DFT results

1. layered LiRhO2: r2SCAN volume per atom 9 Å^3/atom
2. Zr2MoN2 in P4/nmm: PBEsol volume per atom 13 Å^3/atom